Computed values

Task: estimate the r2SCAN result for InSnO3 [P-31m].
Answer: mass per unit volume 5.47 g/cm³, energy above the convex hull of competing phases 77 meV atom⁻¹ and atomization energy per atom 4.53 eV per atom

Q: What does r2SCAN+rVV10 give for wurtz-stannite Li₂CdGeO₄?
A: The mass per unit volume is 4.77 g/cm³, the energy above the convex hull of competing phases is -2 meV atom⁻¹ and the atomization energy per atom is 4.47 eV per atom.

Q: What does r2SCAN+U give for Sr2Co(BO3)2 [C2/m]?
A: The mass per unit volume is 4.65 g/cm³ and the energy above the convex hull of competing phases is -11 meV atom⁻¹.

Q: What does r2SCAN+rVV10 give for tetragonal Th₂TlH₄ [I4/mcm]?
A: The mass per unit volume is 11.33 g/cm³, the energy above the convex hull of competing phases is -22 meV atom⁻¹, the atomization energy per atom is 4.03 eV per atom and the N(EF) is 0.19 per eV per atom.

Q: What does r2SCAN give for tetragonal LiAlTe₂ [I-42d]?
A: The mass per unit volume is 3.97 g/cm³, the energy above the convex hull of competing phases is -57 meV atom⁻¹ and the atomization energy per atom is 3.28 eV per atom.

Q: What does r2SCAN+rVV10 give for AgCu2SbS4 [I-42m]?
A: The mass per unit volume is 4.90 g/cm³, the energy above the convex hull of competing phases is 27 meV atom⁻¹ and the atomization energy per atom is 3.57 eV per atom.

Task: estimate the r2SCAN result for trigonal Sc₂HCl₂ [P-3m1].
Answer: mass per unit volume 2.91 g/cm³, energy above the convex hull of competing phases 190 meV atom⁻¹, atomization energy per atom 4.01 eV per atom and N(EF) 0.63 per eV per atom

Q: What does r2SCAN+rVV10 give for orthorhombic Cu₂MgSiSe₂S₂ [Pmn2₁]?
A: The mass per unit volume is 4.17 g/cm³, the energy above the convex hull of competing phases is 33 meV atom⁻¹ and the atomization energy per atom is 4.03 eV per atom.

Task: estimate the r2SCAN result for orthorhombic Fe₅Pd [Cmmm].
Answer: mass per unit volume 8.54 g/cm³, energy above the convex hull of competing phases 24 meV atom⁻¹, atomization energy per atom 4.59 eV per atom and N(EF) 0.57 per eV per atom

Task: estimate the r2SCAN result for rhombohedral Fe₃Co₃Si₂ [R3m].
Answer: mass per unit volume 7.66 g/cm³, energy above the convex hull of competing phases -2 meV atom⁻¹, atomization energy per atom 5.07 eV per atom and N(EF) 0.18 per eV per atom

Task: estimate the r2SCAN+rVV10 result for orthorhombic CaPb₃Se₄ [Cmmm].
Answer: mass per unit volume 7.17 g/cm³, energy above the convex hull of competing phases 15 meV atom⁻¹ and atomization energy per atom 3.86 eV per atom

Q: What does r2SCAN+rVV10 give for Zn3MoN4 [Pmn21]?
A: The mass per unit volume is 6.03 g/cm³, the energy above the convex hull of competing phases is -115 meV atom⁻¹ and the atomization energy per atom is 4.17 eV per atom.

Experiment gives BaCa2Si3O9 (P-1) a density of 3.67 g/cm³ (walstromite).
Task: estimate the r2SCAN+rVV10 result for BaCa2Si3O9 [P-1].
Answer: mass per unit volume 3.76 g/cm³, energy above the convex hull of competing phases -18 meV atom⁻¹ and atomization energy per atom 6.44 eV per atom

Task: estimate the r2SCAN result for orthorhombic ScPtCu₂ [Pmmn].
Answer: mass per unit volume 10.46 g/cm³, energy above the convex hull of competing phases 47 meV atom⁻¹, atomization energy per atom 4.99 eV per atom and N(EF) 0.40 per eV per atom

Task: estimate the r2SCAN+rVV10 result for cubic antiperovskite Ca₃PN.
Answer: mass per unit volume 2.67 g/cm³, energy above the convex hull of competing phases 26 meV atom⁻¹ and atomization energy per atom 4.25 eV per atom

Task: estimate the r2SCAN result for tetragonal Sc₂GeAs [P4/mmm].
Answer: mass per unit volume 4.75 g/cm³, atomization energy per atom 4.79 eV per atom and N(EF) 0.499 per eV per atom